{"formula": "C18H6Br2N2O2", "sg": "P2_1/c", "xc": "r²SCAN+rVV10", "mean Bader effective charge QB of C [e]": 0.23, "mean Bader effective charge QB of H [e]": 0.12, "mean Bader effective charge QB of O [e]": -1.16, "mean Bader effective charge QB of N [e]": -1.25, "mean Bader effective charge QB of Br [e]": -0.06}
{"formula": "NiRh6Ru", "sg": "P4/mmm", "xc": "r2SCAN", "mean Bader effective charge QB of Ni [e]": 0.24, "mean Bader effective charge QB of Ru [e]": 0.26, "mean Bader effective charge QB of Rh [e]": -0.08}
{"formula": "Mg2MnO6Ta", "sg": "P1", "xc": "r²SCAN+U", "mean Bader effective charge QB of Mg [e]": 1.76, "mean Bader effective charge QB of Mn [e]": 1.86, "mean Bader effective charge QB of Ta [e]": 3.00, "mean Bader effective charge QB of O [e]": -1.40}
{"formula": "AsGeHf", "sg": "P4/nmm", "xc": "r2SCAN", "mean Bader effective charge QB of Hf [e]": 1.69, "mean Bader effective charge QB of Ge [e]": -0.57, "mean Bader effective charge QB of As [e]": -1.11}